Calculated properties

Task: estimate the HSE06 result for TaMoRh8 in Cmmm (+2% biaxial strain in the (001) plane, other dimensions held).
Answer: electronic DOS in a window of about ±0.2 eV centered on the Fermi energy 0.686 states/eV per atom, E(ε) − E(0) 20.26 meV atom⁻¹ and direction-averaged in-plane stress σip (positive for tension) 10.91 GPa

Q: What does r2SCAN give for CaSr2BN3 in P4/mmm, #123 (remark: doubtful)?
A: The harmonic mean of the directional hole effective masses is 0.671 m_e.

Q: What does WC give for BiAg3Se4 in Pc, #7 (remark: doubtful: it includes the strain energy of another functional's geometry)?
A: The ΔE vs. I-42m order is 17.27 meV atom⁻¹.

Task: estimate the BEEF-vdW result for Tl4CdP4Se in R3m, #160.
Answer: average volume per atom 29.6 Å3/atom

Q: What does HSE06+D3 give for C5H5Cl3Zr in P21/m, #11 (at 1.5 GPa)?
A: The computed Eg^dir is 4.618 eV.

Task: estimate the LDA result for nickel dioxide (NiO2) in P63mc, #186.
Answer: isotropic shear modulus μ (Hill approximation) 55.08 GPa, E_VRH 138.9 GPa, C11 393.4 GPa, C12 113.9 GPa and C13 34.46 GPa

Task: estimate the r2SCAN+D3(BJ) result for HfVSe3Te in Pm (spins alternating (001) planes) (remark: doubtful: it includes the strain energy of another functional's geometry).
Answer: ΔE with respect to the FM-initialized state 74.04 meV per V atom

Task: estimate the GFN1-xTB (tight binding) result for Si2C3 in R3m, #160 (at 2 GPa) (remark: doubtful: it relaxed to a cell whose proportions differ from the given one's by over 8%).
Answer: average volume per atom 10.4 Å3/atom